Calculated properties

Formula	Symmetry	Case	Method	Remark	Energy of the cheapest swap of two unlike atoms [eV]
Ag₃SiTe₄	I-42m	-	r2SCAN	-	0.92
Dy-Cu-Al compound DyCuAl₃	I4mm	-	r2SCAN	-	0.26
ThMn2Si2	I4/mmm	-	r2SCAN	-	2.64
full-Heusler Co₂VGa	-	elements: metals	r2SCAN	-	1.39
AgZnInSe3	C2221	elements: metals	r2SCAN+rVV10	-	0.14
Ag2ZnSnTe4	I-4	-	r2SCAN+rVV10	-	0.34
Cu₂ZnSiS₄	Pmn2₁	-	HSE06	-	0.24
Sc2Mn12Si7	P-6	-	r2SCAN	-	1.58
bytízite (Cu₃SbSe₃)	-	-	r2SCAN	-	0.88
GdVO4	I41/a	elements: metals	r2SCAN	-	5.47
cesium samarium copper selenide (CsSm₂CuSe₄)	Cmcm	-	r2SCAN	another defect is cheaper	2.51
FeB-type ZrGe	-	-	r2SCAN	-	4.94